First-principles data

Bi3SbS2Te4 [Pm], sheet, 2 layers
functional: HISS
remark: doubtful
electron affinity: 4.4 eV

(11-20)-oriented Cd<sub>3</sub>Zn<sub>2</sub>SSe<sub>4</sub> surface [#160], film thickness 4.1 Å
functional: DFT (PBEsol)
electron affinity: 3.7 eV

(010)-oriented GaAlAsSb surface [#26], film thickness 21.6 Å
functional: TASK
electron affinity: 3.8 eV

(11-20)-oriented ZnInAsTe surface [#160], film thickness 6.4 Å
functional: DFT-LDA
electron affinity: 4.4 eV

RhNbO<sub>4</sub>, (001)-oriented slab, ca. 13 Å thick, in the ordered crystal's own setting, outermost O sites occupied by Se
functional: TM
electron affinity: 5.1 eV

(100)-oriented RbClF surface [#139], film thickness 7.9 Å
functional: vdW-DF-cx
electron affinity: 3.1 eV

CuC<sub>4</sub>NH<sub>3</sub>I [#2], nanosheet, 1L
functional: DFT-LDA
electron affinity: 3.8 eV

(100)-oriented InAlAsSb surface [#31], film thickness 6.5 Å
functional: SG4
electron affinity: 4.2 eV